Calculated properties

r²SCAN run on 4H-silicon carbide (P63mc), hydrogen–oxygen complex (H_{i}–O_{i}), 4H polytype, charge -1, Cs symmetry, atom: the defect's H, with 3 Si as neighbours (remark: the structure may be metastable in r2SCAN) finished: highest local vibrational mode (LVM) frequency with only this atom allowed to move = 2117 cm⁻¹, second-highest vibrational wavenumber from the single-atom partial Hessian (all other atoms frozen) = 1419 cm⁻¹, Einstein-oscillator wavenumber ν̃_E for one atom vibrating along its axis of smallest force constant in an otherwise rigid lattice = 1325 cm⁻¹